Crystal & Case & Theory & Remark & Fermi contact term of the ¹H hyperfine interaction [MHz] & Smallest-magnitude principal value of the ¹H hyperfine tensor [MHz] & A$_{mid}$(¹H) (hyperfine principal value of intermediate magnitude) [MHz] & A$_{max}$(¹H) (hyperfine principal value of largest magnitude) [MHz] \\
\hline
underdense amorphous InGaZnO$_4$ of density 5.53 g/cm³ & H atom (neighbours In at 2.23 Å (which has 5 O); nearest O at 1.76 and 2.51 Å; H at 2.27 Å) at an O vacancy holding two H (charge +1; as two H on metals; the missing O was bonded to 2 In, 1 Ga and 1 Zn; nearest metals Ga at 1.7 Å, Zn at 2.0 Å, In at 2.6 Å, In at 2.9 Å and Ga at 3.1 Å) & DFT-r2SCAN & a learned potential made the glass; the structure isn't a minimum in HSE06; this form is never the stable one in HSE06 & 901 & 895 & 903 & 905 \\